Simulation summary

Ca<sub>5</sub>Pb<sub>3</sub> in P6<sub>3</sub>/mcm, #193 by r²SCAN+rVV10 → cell volume per atom 32.6 Å³/atom
Rh2ZrGa in I4/mmm by DFT-PBE → cell volume per atom 15.8 Å³/atom
Cs<sub>6</sub>PtI<sub>2</sub> in Fm-3m, #225 by DFT-PBE → cell volume per atom 66.1 Å³/atom
LiThSi in I4/mmm, #139 by DFT (r2SCAN) → cell volume per atom 22.9 Å³/atom